First-principles data

r2SCAN+rVV10 predicts that VSe$_2$ [P$\bar{6}$m2, #187] has a maximum site-projected spin moment of 1.120 μB.

r²SCAN predicts that a neutral Cu interstitial in HgZn7S4Te4 [P3m1] (48-atom cell, from the pure elements) has an E$_f$ of 1.18 eV.

HSE06 predicts that an aluminum dopant on a gallium site in Ga$_2$NiFe [P4/mmm, #123] (1 out of 16) (remark: doubtful: it includes the strain energy of another functional's geometry) has a ΔE$_{sub}$ of -0.73 eV.

MACE-MPA-0 (machine-learned potential) gives Ti$_2$Hf$_2$C$_3$N [R$\bar{3}$m, #166] an atomic volume of 11.3 Å^3/atom.

LDA gives SnCaF$_6$(001) [Fm$\bar{3}$m, #225] (4.2 Å thick layer) a calculated E$_g$ of 5.39 eV.

PBEsol predicts that BiAu$_2$Mg [P4/mmm, #123] has a N(E) within ~0.2 eV of E$_F$ of 0.313 states/eV per atom and a mean Fermi velocity ⟨v$_F$⟩ of 9.220 10⁵ m/s.

PBEsol predicts that AuNiBa$_6$ [P$\bar{3}$1c, #163] has a stiffness matrix element C33 of 28.73 GPa, a stiffness matrix element C44 of 8.16 GPa, a Poisson's ratio (Voigt–Reuss–Hill average) of 0.253, a v$_L$ (polycrystal) of 2.291 km/s, a polycrystalline transverse sound velocity of 1.318 km/s and an elastic-constant Debye temperature T$_D$ of 120.8 K.

rev-vdW-DF2 gives a two-dimensional crystal of ReMoS$_4$ [Pm, #6] (1L) a directional harmonic mean hole mass ⟨1/m$_h$*⟩⁻¹ of 1.000 m_e.

r2SCAN+SOC predicts that a calcium dopant on a magnesium site in SnIn$_2$MgAs$_4$ [I$\bar{4}$2m, #121] (1 out of 4) (remark: doubtful: it includes the strain energy of another functional's geometry) has a ΔE$_{sub}$ of -0.33 eV.

SevenNet-0 (machine-learned potential) gives Al$_4$CoY$_2$Ge$_2$ [I4/mmm, #139] a compression modulus of 87 GPa.

PBEsol+DMFT gives half-Heusler RhScTe a calculated E$_g$ of 0.63 eV.

LDA predicts that Pt$_5$Co [P4/mmm, #123] has a N(E) within ~0.2 eV of E$_F$ of 1.436 states/eV per atom, a spin polarisation near the Fermi level of -5.51 % and a maximum site-projected spin moment of 1.814 μB.